According to DFT-r2SCAN, Cr on Sc's site in cubic Sc2O3 (Ia-3) (on the 8a site with 6 O neighbours at a mean 2.12 Å) has a Bader charge of the Cr atom in charge state +3 of 2.31 e, a Bader charge of the Cr atom in charge state +2 of 2.23 e, a Bader charge of the Cr atom in charge state +1 of 2.10 e, a Bader charge of the Cr atom in charge state 0 of 1.86 e and a Bader charge of the Cr atom in charge state -1 of 1.52 e.
According to r2SCAN+rVV10, an interstitial chromium atom in 2H-tungsten disulfide (P63/mmc, no. 194) has a Bader charge of the Cr atom in charge state +2 of 1.30 e and a Bader charge of the Cr atom in charge state +1 of 1.11 e.
At the r2SCAN+rVV10 level, a chromium atom occupying a molybdenum lattice site in molybdenite (molybdenum disulphide) (P63/mmc, no. 194) shows a Bader charge of the Cr atom in charge state 0 of 1.20 e and a Bader charge of the Cr atom in charge state -1 of 1.24 e.
According to DFT-r2SCAN, an interstitial chromium atom in orthorhombic tantalum(V) nitride has a Bader charge of the Cr atom in charge state +6 of 1.80 e, a Bader charge of the Cr atom in charge state +4 of 1.70 e, a Bader charge of the Cr atom in charge state +3 of 1.58 e, a Bader charge of the Cr atom in charge state +2 of 1.36 e and a Bader charge of the Cr atom in charge state +1 of 1.18 e.
At the r2SCAN+rVV10 level, an interstitial chromium atom in t-tellurium shows a Bader charge of the Cr atom in charge state +2 of 0.91 e, a Bader charge of the Cr atom in charge state +1 of 0.85 e and a Bader charge of the Cr atom in charge state 0 of 0.83 e.
According to DFT-r2SCAN, interstitial Cr in ZnInGaO4 (R3m) (remark: the guest may have taken a host atom's site) has a Bader charge of the Cr atom in charge state +5 of 2.14 e and a Bader charge of the Cr atom in charge state +4 of 2.00 e.